tetragonal La2Au4GaGe3 (space group P-4m2), Tl-for-Ga substitution (Tl_{Ga}), 1 of 4 replaced by DFT-PBEsol → energy of substitution 1.06 eV
A15 V3Al, Re-for-Al substitution (Re_{Al}), 1 of 8 replaced by SOGGA (remark: doubtful: it includes the strain energy of another functional's geometry) → energy of substitution -0.80 eV
rhombohedral Mg3YNi8 (space group R3m), Cd-for-Mg substitution (Cd_{Mg}) (next to 4 Mg and 12 Ni), 1 of 12 replaced by vdW-DF (remark: doubtful: it includes the strain energy of another functional's geometry) → energy of substitution 0.77 eV
triclinic Ga5Al2Sb7 (space group P1), Pb-for-Ga substitution (Pb_{Ga}) (site 1 of 3), 1 of 10 replaced by DFT-HSE06 → energy of substitution 1.46 eV
monoclinic Sc2Zr3C4 (space group C2/m), Nb-for-Zr substitution (Nb_{Zr}) (6-fold site), 1 of 9 replaced by DFT-r2SCAN → energy of substitution 0.18 eV
NbW3S2Se6 (space group Imm2), Al substituting for W (next to 6 Se), 1 in 6 by r2SCAN+D3(BJ) → energy of substitution 2.60 eV
monoclinic La4BiAs2 (space group P21/m), Pb-for-As substitution (Pb_{As}), 1 of 8 replaced by BEEF-vdW (remark: doubtful: it includes the strain energy of another functional's geometry) → energy of substitution 2.41 eV
trigonal TiNbMo (space group P3m1), W-for-Mo substitution (W_{Mo}), 1 of 9 replaced by vdW-DF2 (remark: doubtful: it includes the strain energy of another functional's geometry) → energy of substitution 0.17 eV
HfTi2Al4 (space group I4/mmm), In substituting for Al, 1 in 16 by MS2 (remark: doubtful: it includes the strain energy of another functional's geometry) → energy of substitution 0.52 eV
trigonal SrLaCu2Sb2 (space group P-3m1), Ca-for-La substitution (Ca_{La}), 1 of 4 replaced by DFT-r2SCAN → energy of substitution 0.61 eV
NaInGe (space group F-43m), Cd substituting for Na, 1 in 8 by r2SCAN-L (remark: doubtful: it includes the strain energy of another functional's geometry) → energy of substitution 1.19 eV
GeBi4Te7 (space group P-3m1), S substituting for Te (site 2 of 4), 1 in 21 by DFT-r2SCAN (remark: doubtful: it includes the strain energy of another functional's geometry) → energy of substitution -0.03 eV
chalcopyrite CuInS2 (space group I-42d), Ru substituting for In, 1 in 8 by DFT-PBEsol → energy of substitution 2.05 eV
Y3Zn2Ga4 (space group C2/m), In substituting for Ga (next to 2 Ga and 1 Zn), 1 in 12 by SevenNet-0 (machine-learned potential) → energy of substitution 0.42 eV
famatinite Cu3SbS4, Al-for-Sb substitution (Al_{Sb}), 1 of 4 replaced by DFT-PBEsol → energy of substitution -2.36 eV
CaNbRh (space group P4/nmm), Zr substituting for Ca, 1 in 8 by DFT (LDA) (remark: doubtful: it includes the strain energy of another functional's geometry) → energy of substitution 0.69 eV
tetragonal Ni2InO4 (space group I41/amd), S-for-O substitution (S_{O}), 1 of 16 replaced by DFT-r2SCAN (remark: doubtful: it includes the strain energy of another functional's geometry) → energy of substitution 2.25 eV
L12 PtNi3 (space group Pm-3m), Fe-for-Ni substitution (Fe_{Ni}), 1 of 24 replaced by SevenNet-l3i5 (machine-learned potential) → energy of substitution -0.20 eV
cubic BaFeO3, Mn-for-Fe substitution (Mn_{Fe}), 1 of 7 replaced by DFT-r2SCAN (remark: doubtful: the cells may differ in a second way, such as a distortion that only some of them made, so their differences needn't come from the stated change) → energy of substitution -1.59 eV
CuAlTe2 (space group I-42d), Rh substituting for Al, 1 in 8 by DFT-PBEsol (remark: doubtful) → energy of substitution 1.38 eV
tetragonal Au3Cu2 (space group I4/mmm), Pt-for-Cu substitution (Pt_{Cu}), 1 of 10 replaced by DFT-PBEsol → energy of substitution 0.14 eV
monoclinic CrAuSe4 (space group P2/m), Mo-for-Cr substitution (Mo_{Cr}), 1 of 4 replaced by DFT-r2SCAN → energy of substitution 1.06 eV
orthorhombic CaTi2O4 (space group Cmcm), Sc-for-Ca substitution (Sc_{Ca}), 1 of 6 replaced by MACE-MPA-0 (machine-learned potential) → energy of substitution 0.31 eV
TiMnFe4 (space group F-43m), Nb substituting for Ti, 1 in 4 by AM05 (remark: doubtful: it includes the strain energy of another functional's geometry) → energy of substitution 0.26 eV